PBE0 predicts that CsTlTiF6 (P3m1) has a calculated direct gap E_g,dir of 6.165 eV. r2SCAN predicts that TiNb3O8 (Immm) (-2% biaxial strain in the (001) plane) has a V/N of 11.1 A^3/atom. WC gives Zn7SeSTe5 (Cm) a direction-averaged hole mass m_h (harmonic mean) of 0.219 m0. r2SCAN gives SnSi2Ge3 (Cm) (ordered Imm2 structure) a ρ of 4.632 g/cc and a ⟨d_NN⟩ of 2.432 angstrom. PET-MAD-S 1.6 (machine-learned potential) gives ordered Ga0.5Al0.5N (P3m1) a C44 of 102.5 GPa, a Poisson's ratio (Hill) of 0.248, a theoretical Vickers hardness (H_v, empirical model) of 17.84 GPa, a longitudinal acoustic velocity (polycrystalline average) of 8.617 km s⁻¹, an aggregate shear-wave velocity V_S of 4.988 km s⁻¹ and a θ_D from the mean sound velocity of 743.3 K. SevenNet-0 (machine-learned potential) gives SrAl2NbO6 (R32) an enthalpy of formation of -2.69 eV per atom. MACE-MPA-0 (machine-learned potential) gives SrLi3AuSb2 (R3m) an enthalpy of formation of -0.72 eV per atom. LDA gives Pb5C4Ge (R3m) a V/N of 19.2 A^3/atom. MACE-MPA-0 (machine-learned potential) predicts that PbCaRu2O6 (I-42m) (remark: without LO-TO splitting) has a maximum zone-center phonon frequency (no LO-TO splitting) of 581 1/cm. PBEsol gives RbAgO (P4/nmm) a ρ of 4.659 g/cc, a ⟨d_NN⟩ of 2.212 angstrom, a lattice parameter along the a axis of 4.647 angstrom, a c of 6.910 angstrom and an average first-shell bond length around the Ag site of 1.975 angstrom. PBE gives PbSi2Ge3 (C222) ((010) in-plane biaxial strain of -3%) a longest center-to-vertex distance in the Pb coordination polyhedron of 2.667 angstrom and a strain perpendicular to the (010) plane of 2.348 %. rSCAN predicts that MnSe (manganese monoselenide) (P6_3/mmc) (remark: not the ground state) has a D(E) averaged from about 0.2 eV below to about 0.2 eV above E_F of 0.488 states/eV per atom, an average Fermi velocity of 4.697 10⁵ m/s, a degree of spin polarisation around E_F of 30.15 % and a highest spin magnetic moment among all atomic sites of 4.102 μ_B. PBEsol predicts that Fe2Pt3Ni3 (P-4m2) ((001) in-plane biaxial strain of -2%) has a net magnetic moment μ of 1.15 μB/atom. PBE predicts that VNbN2 (P3m1) has a lattice parameter along the a axis of 3.106 angstrom, a c of 5.727 angstrom, a ρ of 5.962 g/cc, a ⟨d_NN⟩ of 1.908 angstrom, a shortest bond length from Nb to its first coordination sphere of 2.019 angstrom and a longest center-to-vertex distance in the Nb coordination polyhedron of 2.122 angstrom. PBE predicts that Ga5P3As2 (R3m) (+1.2% biaxial strain in the (0001) plane) has a V/N of 22.4 A^3/atom. PBE predicts that ordered Ge0.75Si0.25O2 (P2) (uniaxially strained by +4.5% along [100], zero transverse strain) has a frequency of the lowest Γ-point optical mode (negative values denote imaginary frequencies) of 172.5 1/cm, a ⟨ε_∞⟩ of 4.616 and a mean long-wavelength refractive index of 2.148.